Simulation summary

## cinnabar-type HgSe (10-10), 13.5 Å film
MACE-MPA-0 (machine-learned potential) results
surface energy σ: 0.19 J m⁻²

## L10 FePd (110), 9.6 Å film
AM05 results
remark: doubtful: it includes the strain energy of another functional's geometry
surface energy σ: 2.19 J m⁻²

## tetragonal As2Co2Sr (101) (space group I4/mmm), 3.8 Å film
PET-OMat-S (machine-learned potential) results
surface energy σ: 0.90 J m⁻²

## Hf2TiN3 (space group C2/m), (100) surface, 19.9 Å film
PBEsol results
surface energy σ: 1.82 J m⁻²

## Co2PtNiAl4 (space group P4/mmm), (110) surface, 6.0 Å film
PBEsol results
surface energy σ: 2.06 J m⁻²

## MgInAlO4 (space group R3m), (11-20) surface, 4.9 Å film
PBE results
remark: doubtful: it includes the strain energy of another functional's geometry
surface energy σ: 1.29 J m⁻²

## orthorhombic N5Ta3 (001) (space group Cmcm), 15.5 Å film
LDA results
remark: doubtful: it includes the strain energy of another functional's geometry
surface energy σ: 2.13 J m⁻²

## monoclinic BInN4Sc2 (010) (space group Cm), 5.2 Å film
PET-OMat-S (machine-learned potential) results
remark: doubtful: the cells may differ in a second way, such as a distortion that only some of them made, so their differences needn't come from the stated change
surface energy σ: 0.98 J m⁻²

## monoclinic CoGeNiSi (010) (space group P2_1/m), 4.9 Å film
LDA results
remark: doubtful: it includes the strain energy of another functional's geometry
surface energy σ: 2.16 J m⁻²

## WMoN2 (space group P3m1), (11-20) surface, 4.2 Å film
PBE results
remark: doubtful: it includes the strain energy of another functional's geometry
surface energy σ: 2.50 J m⁻²

## CuSe2 (space group Pa-3), (001) surface, 9.1 Å film
PET-OMat-S (machine-learned potential) results
surface energy σ: 0.14 J m⁻²

## Mg2ZnSi3N6 (space group Cm), (010) surface, 9.2 Å film
PBE results
surface energy σ: 0.94 J m⁻²

## NaAgO (space group I4/mmm), (110) surface, 6.6 Å film
PBE+D3 results
remark: doubtful: it includes the strain energy of another functional's geometry
surface energy σ: 0.58 J m⁻²

## trigonal ordered Ga0.5Al0.5As (11-20) (space group P3m1), 16.0 Å film
r²SCAN+D4 results
surface energy σ: 0.83 J m⁻²

## hexagonal AuCuSn2 (11-20) (space group P-6m2), 6.3 Å film
PET-OMat-S (machine-learned potential) results
surface energy σ: 0.68 J m⁻²

## tetragonal AgCo2 (110) (space group I4/mmm), 9.4 Å film
EAM (force field) results
surface energy σ: 1.46 J m⁻²

## cubic Pb3Y (111) (space group Pm-3m), 17.0 Å film
LDA (VWN) results
remark: doubtful: it includes the strain energy of another functional's geometry
surface energy σ: 0.62 J m⁻²

## W5Mo (space group Cmmm), (010) surface, 9.0 Å film
PBE results
surface energy σ: 3.20 J m⁻²

## trigonal ordered In0.5Ga0.5N (11-20) (space group P3m1), 8.3 Å film
LDA results
surface energy σ: 1.58 J m⁻²

## B20 FeSi (001), 11.1 Å film
rev-vdW-DF2 results
remark: doubtful: it includes the strain energy of another functional's geometry
surface energy σ: 2.71 J m⁻²

## orthorhombic CLi (010) (space group Immm), 7.2 Å film
PET-MAD-S 1.6 (machine-learned potential) results
surface energy σ: 0.97 J m⁻²

## trigonal AsGaInN (11-20) (space group P3m1), 5.6 Å film
revPBE results
remark: doubtful: it includes the strain energy of another functional's geometry
surface energy σ: 0.07 J m⁻²

## orthorhombic MoSi8Ta2W (010) (space group Cmm2), 8.0 Å film
PET-OMAD-S (machine-learned potential) results
surface energy σ: 2.24 J m⁻²

## monoclinic AlInN4Sc2 (010) (space group C2/m), 4.8 Å film
PET-OMAD-S (machine-learned potential) results
surface energy σ: 2.43 J m⁻²

## orthorhombic Si6Ti2W (001) (space group C222), 19.4 Å film
PBEsol results
surface energy σ: 2.21 J m⁻²

## tetragonal ordered Zr0.5Ti0.5N (110) (space group P4/mmm), 8.8 Å film
PBE results
remark: doubtful: it includes the strain energy of another functional's geometry
surface energy σ: 1.22 J m⁻²

## Ga2AlSb3 (space group P3m1), (11-20) surface, 8.8 Å film
PW91 results
remark: doubtful: it includes the strain energy of another functional's geometry
surface energy σ: 0.50 J m⁻²

## tetragonal Sb2Ti (101) (space group I4/mcm), 4.3 Å film
PET-OMAD-S (machine-learned potential) results
surface energy σ: 1.01 J m⁻²

## orthorhombic GeSiZr (010) (space group Fdd2), 6.8 Å film
PET-OMat-S (machine-learned potential) results
surface energy σ: 1.45 J m⁻²

## hexagonal AlTi (11-20) (space group P-6m2), 7.1 Å film
PBEsol results
surface energy σ: 1.70 J m⁻²

## niccolite (AsNi), (10-10) slab, 9.4 Å film
MACE-MPA-0 (machine-learned potential) results
surface energy σ: 0.79 J m⁻²

## Hf3TiC2N2 (space group P4mm), (110) surface, 11.4 Å film
PBE results
surface energy σ: 1.43 J m⁻²